{"compound": "PdRh", "space_group": "P4/mmm", "system": "1 + 1 superlattice", "method": "PBE", "near-Fermi-level density of states (DOS, window half-width ≈ 0.4 eV) [states/eV per atom]": 1.751, "direction-averaged Drude plasma frequency [eV]": 7.427, "intraband plasma frequency ω_p (E ∥ ab) [eV]": 7.414, "ω_p ∥ c [eV]": 7.453, "⟨ρλ⟩ (orientational average) [10⁻¹⁶ Ω m²]": 4.226, "in-plane ρλ product [10⁻¹⁶ Ω m²]": 4.391}
{"compound": "monoclinic Pt₂NiPdGe₄ (platinum nickel palladium germanide)", "space_group": "Pm", "system": "superlattice, 1/1 stacking", "method": "PBE", "near-Fermi-level density of states (DOS, window half-width ≈ 0.4 eV) [states/eV per atom]": 0.321}
{"compound": "monoclinic Zr₂Hf₂CN₃", "space_group": "Cm", "system": "superlattice, 4/4 stacking", "method": "r²SCAN", "near-Fermi-level density of states (DOS, window half-width ≈ 0.4 eV) [states/eV per atom]": 0.265}
{"compound": "orthorhombic Ti₂SiPb", "space_group": "Pmmm", "method": "PBE", "remark": "doubtful: the cell's symmetry or starting geometry may have kept it from a lower structure", "near-Fermi-level density of states (DOS, window half-width ≈ 0.4 eV) [states/eV per atom]": 0.753}
{"compound": "monoclinic Zr₂TaTiSi₄ (zirconium tantalum titanium silicide)", "space_group": "Pm", "system": "superlattice, 1/1 stacking", "method": "vdW-DF-cx", "near-Fermi-level density of states (DOS, window half-width ≈ 0.4 eV) [states/eV per atom]": 0.405}
{"compound": "MnCuCdAl", "space_group": "P4mm", "method": "PBEsol", "near-Fermi-level density of states (DOS, window half-width ≈ 0.4 eV) [states/eV per atom]": 0.444, "spin polarisation near the Fermi level [%]": -15.02, "maximum local spin moment [Bohr magnetons]": 2.662}
{"compound": "orthorhombic MnFeW₂Si₄ (manganese iron tungsten silicide)", "space_group": "Pmm2", "system": "superlattice, 1/1 stacking", "method": "PBE", "near-Fermi-level density of states (DOS, window half-width ≈ 0.4 eV) [states/eV per atom]": 0.630, "spin polarisation near the Fermi level [%]": -1.81, "maximum local spin moment [Bohr magnetons]": 1.356}
{"compound": "HfNbN2", "space_group": "P-6m2", "method": "r²SCAN", "near-Fermi-level density of states (DOS, window half-width ≈ 0.4 eV) [states/eV per atom]": 0.352}